First-principles data

Crystal & Symmetry & System & Theory & Result \\
\hline
SnSc2Te4 & R-3m, No. 166 & - & vdW-DF-cx & average DOS within approximately ±0.2 eV of the Fermi level 0.902 states/eV per atom; energy difference ΔE with respect to the I-4m2 phase 495.6 meV/atom \\
Sc4PAsBi2 & P2/m, No. 10 & - & PBEsol & average DOS within approximately ±0.2 eV of the Fermi level 0.369 states/eV per atom \\
Y2TaMoCSi2 & Cm & - & r2SCAN+rVV10 & average DOS within approximately ±0.2 eV of the Fermi level 0.353 states/eV per atom \\
ScSbS & P4/nmm, No. 129 & +3% axial strain in the [001] direction & PBEsol & average DOS within approximately ±0.2 eV of the Fermi level 0.124 states/eV per atom; strain energy 7.584 meV/atom; uniaxial tensile stress (negative in compression) 3.760 GPa \\
RuZn4Cd2 & I4/mmm, No. 139 & - & r2SCAN & average DOS within approximately ±0.2 eV of the Fermi level 0.394 states/eV per atom; G_VRH 46.52 GPa; VRH Young's modulus 121.6 GPa; elastic stiffness c11 189.7 GPa; elastic stiffness c12 40.76 GPa; elastic stiffness c13 85.25 GPa \\
TiWIr6 & P-6m2, No. 187 & - & HSE06 & average DOS within approximately ±0.2 eV of the Fermi level 0.279 states/eV per atom; G_VRH 224.2 GPa; VRH Young's modulus 559.4 GPa; elastic stiffness c11 692.7 GPa; elastic stiffness c12 213.8 GPa; elastic stiffness c13 190.1 GPa \\
Y2Hf2Ir3 & R-3m, No. 166 & - & MS2 & average DOS within approximately ±0.2 eV of the Fermi level 0.358 states/eV per atom \\
BaSrRhSi & R3m & - & PBEsol & average DOS within approximately ±0.2 eV of the Fermi level 1.004 states/eV per atom \\
La2LuNiAl3Ge2 & Amm2, No. 38 & +1% axial strain in the [010] direction & MS-PBEl & average DOS within approximately ±0.2 eV of the Fermi level 0.479 states/eV per atom \\
Ga3Al2N4Sb & Cm, No. 8 & (001) in-plane biaxial strain of +2% & SG4 & average DOS within approximately ±0.2 eV of the Fermi level 0.184 states/eV per atom \\
Mo2WRu4Co & C2/m, No. 12 & under 10 GPa & PBEsol & average DOS within approximately ±0.2 eV of the Fermi level 0.833 states/eV per atom \\
TaNbCo2Si4 & P-4m2, No. 115 & - & SCAN+rVV10 & average DOS within approximately ±0.2 eV of the Fermi level 0.742 states/eV per atom \\
Ba3ZnAlSn2 & Imm2, No. 44 & - & PBEsol & average DOS within approximately ±0.2 eV of the Fermi level 0.647 states/eV per atom; G_VRH 16.80 GPa; VRH Young's modulus 42.90 GPa; ν_VRH 0.277; polycrystalline P-wave velocity 3.247 km/s; aggregate shear-wave velocity VS 1.804 km/s \\
FePtNi4 & C2/m & +1.8% shear strain between [001] and [010] & BEEF-vdW & average DOS within approximately ±0.2 eV of the Fermi level 0.810 states/eV per atom; spin polarization near EF -60.46 %; maximum site-projected spin moment 2.852 Bohr magnetons \\
Fe4SnC2Se & P-6m2, No. 187 & - & rMS-RPBEl & average DOS within approximately ±0.2 eV of the Fermi level 0.679 states/eV per atom; spin polarization near EF -44.96 %; maximum site-projected spin moment 1.756 Bohr magnetons \\
V3Ta5 & P4/mmm, No. 123 & +2% equibiaxial strain in (001), other strain components zero & PBEsol & average DOS within approximately ±0.2 eV of the Fermi level 1.648 states/eV per atom; mean in-plane stress (negative in compression) 8.198 GPa \\
Zr2CrAg & P4/mmm, No. 123 & - & vdW-DF-cx & average DOS within approximately ±0.2 eV of the Fermi level 1.052 states/eV per atom; average electron speed at the Fermi level 2.958 10⁵ m/s \\
TiCuGa2 & Cmcm, No. 63 & same cell size and shape as ScCuGa2 & LDA & average DOS within approximately ±0.2 eV of the Fermi level 0.730 states/eV per atom \\
CoNiCu & P3m1 & at 8 GPa & optB88-vdW & average DOS within approximately ±0.2 eV of the Fermi level 1.005 states/eV per atom; average electron speed at the Fermi level 3.118 10⁵ m/s; spin polarization near EF -65.28 %; maximum site-projected spin moment 1.466 Bohr magnetons \\
Sc3CoZn2 & P4/mmm & - & r2SCAN & average DOS within approximately ±0.2 eV of the Fermi level 0.562 states/eV per atom; spin polarization near EF 8.01 %; maximum site-projected spin moment 1.383 Bohr magnetons \\
Nb2SiC & P63/mmc, No. 194 & (0001) in-plane biaxial strain of +2% & PBEsol & average DOS within approximately ±0.2 eV of the Fermi level 0.339 states/eV per atom; strain energy 8.644 meV/atom; mean in-plane stress (negative in compression) 5.128 GPa \\
Zr2Sn & I4/mcm, No. 140 & - & PBEsol & average DOS within approximately ±0.2 eV of the Fermi level 0.515 states/eV per atom \\
Ti2Mo & C2/m, No. 12 & - & MS0 & average DOS within approximately ±0.2 eV of the Fermi level 1.069 states/eV per atom \\
Ni3Ag & Pmm2 & - & PBEsol+SOC & average DOS within approximately ±0.2 eV of the Fermi level 1.587 states/eV per atom; maximum site-projected spin moment 0.583 Bohr magnetons; magnitude of the largest atomic orbital magnetic moment 0.062 Bohr magnetons \\
Hf2Ir3Ni3 & Pmmm, No. 47 & +1.5% equibiaxial strain in (010), other strain components zero & MS-PBEl & average DOS within approximately ±0.2 eV of the Fermi level 0.838 states/eV per atom \\
CsTiI3 & P63/mmc & +2% biaxial strain in the (10-10) plane & PBEsol+SOC & average DOS within approximately ±0.2 eV of the Fermi level 0.872 states/eV per atom; maximum site-projected spin moment 1.073 Bohr magnetons; magnitude of the largest atomic orbital magnetic moment 0.007 Bohr magnetons \\
Ge2Sn3C3 & Pm, No. 6 & - & r2SCAN & average DOS within approximately ±0.2 eV of the Fermi level 0.043 states/eV per atom \\
La2Ir3CuZn4 & P-4m2 & on the lattice of La2Ir3CuAl4 & optPBE-vdW & average DOS within approximately ±0.2 eV of the Fermi level 0.420 states/eV per atom \\
MnNiP & P4/nmm, No. 129 & - & HSE06 & average DOS within approximately ±0.2 eV of the Fermi level 0.358 states/eV per atom; spin polarization near EF 3.97 %; maximum site-projected spin moment 3.550 Bohr magnetons \\
Ni2PtAl5 & Imm2, No. 44 & - & LDA & average DOS within approximately ±0.2 eV of the Fermi level 0.284 states/eV per atom \\
Hf2NbSe2Te4 & P3m1, No. 156 & +4.5% equibiaxial strain in (0001), other strain components zero & r2SCAN+D3(BJ) & average DOS within approximately ±0.2 eV of the Fermi level 0.386 states/eV per atom; strain energy 35.95 meV/atom; mean in-plane stress (negative in compression) 4.480 GPa \\
Au2Ag3NiIn2 & Amm2, No. 38 & - & HSE06 & average DOS within approximately ±0.2 eV of the Fermi level 0.295 states/eV per atom \\